At the r2SCAN level, Co on Ru's site in Ru2Al3 [I4/mmm] shows a q_Bader(Co) of -1.78 e, a μ(Co) of 0 μB, a relaxation volume of -3.3 Å^3, a minimum Co-Al distance of 2.48 angstrom and a minimum Co-Ru distance of 2.97 angstrom.

According to r2SCAN, an O atom (bonded to 2 In and 1 Zn; to 2 In, 1 Ga and 1 Zn without the defect; 3.10 Å from the defect) at interstitial H (charge +1; as a hydroxyl; nearest metals Zn at 2.5 Å, In at 2.7 Å, Zn at 2.7 Å, In at 2.8 Å and In at 3.5 Å) in amorphous indium gallium zinc oxide with an atomic ratio of In:Ga:Zn = 2:1:2 (remark: not checked against measurements; a learned potential made the glass; includes a lasting rearrangement of the glass; without the cell's charged background, about 0.2 eV higher per unit of positive charge; with the core hole its sign may differ) has an initial-state O 1s core-level binding energy shift relative to the O average in the defect-free film of -0.61 eV and a ΔEB(O 1s, initial state) with respect to the same site in the defect-free cell of -0.38 eV.